Calculated properties

Fe4PtPd2Ni3(110) surface in P4mm, no. 99, d_slab = 3.7 Å
functional: HSE06
electron work function: 4.58 eV

Sc3PdAg2 in P4/mmm, neutral Sc vacancy (14-fold site), 24-atom cell, from the pure elements
functional: HSE06
remark: doubtful: it includes the strain energy of another functional's geometry
E_form: 2.05 eV